Compound	Symmetry	Case	Method	Zn off-centering distance d_off [Å]
alpha-Ga2O3	R-3c	Zn on Ga's site, charge +1, 2 unpaired electrons	r2SCAN	0.03